[r²SCAN] Sr2Si3O8 (P21): density = 3.49 g/cm³, energy above competing phases = 35 meV/atom, cohesive energy = 6.28 eV/atom